At the r²SCAN level, As1 Cd1 P1 (P4_122) shows a density ρ of 5.06 g/cm3, an energy relative to competing phases of 13 meV per atom and a cohesive energy E_c of 2.61 eV/atom.
According to r²SCAN, Na4AuBi (I41/amd) has a density ρ of 4.34 g/cm3, an energy relative to competing phases of 111 meV per atom and a cohesive energy E_c of 2.02 eV/atom.
According to r2SCAN+rVV10, RhSiSe (Pbca) has a density ρ of 6.91 g/cm3, an energy relative to competing phases of 7 meV per atom and a cohesive energy E_c of 5.12 eV/atom.
According to r²SCAN, Cd1 Na4 P2 (Cc) has a density ρ of 2.98 g/cm3, an energy relative to competing phases of 15 meV per atom and a cohesive energy E_c of 2.18 eV/atom.
At the r²SCAN level, Be2 Ge5 N8 (P2_1/m) shows a density ρ of 5.21 g/cm3, an energy relative to competing phases of 66 meV per atom and a cohesive energy E_c of 4.77 eV/atom.
At the r²SCAN level, NaCl-type LaO shows a density ρ of 7.54 g/cm3, an energy relative to competing phases of 13 meV per atom, a cohesive energy E_c of 6.44 eV/atom and a D(E_F) of 0.52 per eV per atom.
At the r2SCAN+rVV10 level, BaCu2SnTe4 (P3121) shows a density ρ of 5.81 g/cm3, an energy relative to competing phases of 37 meV per atom and a cohesive energy E_c of 3.61 eV/atom.
At the r²SCAN level, Pd3 S2 (R32) shows a density ρ of 7.41 g/cm3, an energy relative to competing phases of 114 meV per atom, a cohesive energy E_c of 3.92 eV/atom and a D(E_F) of 0.36 per eV per atom.
According to vdW-DF3-opt2, PdRe2O8 (Fddd) has a density ρ of 5.77 g/cm3 and an energy relative to competing phases of 53 meV per atom.
At the LDA level, CaCoB4 (Cmmm) shows a density ρ of 4.43 g/cm3, an energy relative to competing phases of 28 meV per atom and a D(E_F) of 0.20 per eV per atom.
According to r2SCAN+U+rVV10, Fe1 K1 O4 Si1 (Pna2_1) has a density ρ of 3.01 g/cm3 and an energy relative to competing phases of 7 meV per atom.
According to optB86b-vdW, Au1 La1 O1 (R-3m) has a density ρ of 9.29 g/cm3.